orthorhombic Pd<sub>4</sub>GaSn (Pmn2<sub>1</sub>) / DFT-r2SCAN / shear modulus 46 GPa / Young's modulus 124 GPa
Ta5Sb4 (I4/m) / DFT-r2SCAN / shear modulus 59 GPa / Young's modulus 150 GPa
orthorhombic SrNiIn<sub>4</sub> (Cmcm) / DFT-r2SCAN / shear modulus 32 GPa / Young's modulus 81 GPa
orthorhombic Mg<sub>2</sub>ZnSeS<sub>2</sub> (Cmc2<sub>1</sub>) / r2SCAN+rVV10 / shear modulus 22 GPa / Young's modulus 60 GPa
Zr2ZnSb3 (P-4m2) / r2SCAN+rVV10 / shear modulus 56 GPa / Young's modulus 140 GPa
orthorhombic CoOs (Pmma) / DFT-r2SCAN / shear modulus 155 GPa / Young's modulus 397 GPa
hexagonal Fe<sub>3</sub>InGe<sub>2</sub> (P6/mmm) / DFT-r2SCAN / shear modulus 67 GPa / Young's modulus 170 GPa
CuCd2GaS4 (Cm) / DFT-r2SCAN / shear modulus 23 GPa / Young's modulus 61 GPa
orthorhombic TbFeB (Pnma) / DFT-r2SCAN / shear modulus 46 GPa / Young's modulus 119 GPa
Fe8Co2Ga (C2/m) / DFT-r2SCAN / shear modulus 92 GPa / Young's modulus 236 GPa
monoclinic Nd<sub>5</sub>AsS<sub>5</sub> (C2/m) / DFT-r2SCAN / shear modulus 41 GPa / Young's modulus 104 GPa
orthorhombic Pu<sub>2</sub>AlSi<sub>2</sub> (Immm) / DFT-r2SCAN / shear modulus 55 GPa / Young's modulus 136 GPa
LaOSe (Cmce) / r2SCAN+rVV10 / shear modulus 43 GPa / Young's modulus 112 GPa
triclinic MgV<sub>4</sub>O<sub>10</sub> (P-1) / r2SCAN+U / shear modulus 51 GPa / Young's modulus 125 GPa
trigonal MnPt<sub>2</sub>Se<sub>6</sub> (P-31m) / DFT-r2SCAN / shear modulus 16 GPa / Young's modulus 40 GPa
monoclinic Pd<sub>2</sub>AsSe (P2<sub>1</sub>/c) / r2SCAN+rVV10 / shear modulus 25 GPa / Young's modulus 71 GPa